First-principles data

trigonal HfZr2S6 [P-3m1, No. 164], O(i) (q = 0), 36-atom cell, from the pure elements / r²SCAN+D3(BJ) / defect formation enthalpy ΔHf -1.15 eV
K4ZnPAs [R3m], (11-20) surface, 11.3 Å film / PW91 / conduction band minimum below the vacuum level 1.61 eV
tetragonal YMnAl [P4/nmm, No. 129], (100) facet, 6.3 Å film / DFT (r2SCAN) / magnetization M 0.89 Bohr magnetons per atom
cubic perovskite CsCaF3 [Pm-3m, No. 221] / DFT (PBE) / mean atomic volume 19.3 Å3/atom
BN [Fmm2], sheet, 4 layers / HSE06@PBE / valence band maximum below the vacuum level 6.49 eV
ScIn3O6 [Pc] / DFT (r2SCAN) / effective mass of electrons 0.28 m₀
hexagonal InGa3C3 [P-6m2, No. 187], (11-20) facet, 5.2 Å film / DFT (PBEsol) / calculated energy gap 0.00 eV
YAuSn [P63mc], neutral Y-on-Au antisite, 36-atom cell / DFT (PBEsol) / N(E) within ~0.4 eV of EF 0.308 states/eV per atom
orthorhombic HfPdSi [Pnma, No. 62] / hybrid DFT (HSE06) / calculated energy gap 0.00 eV
low cristobalite (SiO2), (100) facet, 7.6 Å film / DFT-LDA / conduction band minimum below the vacuum level 2.97 eV [measured: SiO2 (phase not stated): electron affinity 0.9 eV]
zincblende HgSe, (110) facet, 10.9 Å film / DFT-LDA / valence band maximum below the vacuum level 5.49 eV [measured: HgSe (F-43m): ionisation energy 5.8 eV (photoelectric threshold)]
orthorhombic Th2FeReB8 [Amm2, No. 38] / PET-OMat-S (machine-learned potential) / mean atomic volume 10.8 Å3/atom
rocksalt VC, (001) facet, 8.2 Å film / SevenNet-0 (machine-learned potential) / surface energy γ 1.51 J m-2 [measured: VC (Fm-3m): mean surface energy 1.35 J/m²]
K2WBr2Cl4 [I4/mmm] / SevenNet-l3i5 (machine-learned potential) (remark: doubtful: the cell and its end members may not have kept one structure) / ΔH_mix relative to K2WCl6 (Fm-3m) and K2WBr6 (Fm-3m) 6.743 meV atom⁻¹
rhombohedral HfTaNbVC4 [R3m, No. 160] / DFT (PBE) / N(E) within ~0.4 eV of EF 0.370 states/eV per atom
Li5In4 [P-3m1] / DFT-LDA / N(E) within ~0.2 eV of EF 0.166 states/eV per atom